Simulation summary

At the r2SCAN+rVV10 level, the orthorhombic Ni3Hf(100) surface [Pmmn, No. 59] (no spin) shows a work function Φ of 4.67 eV.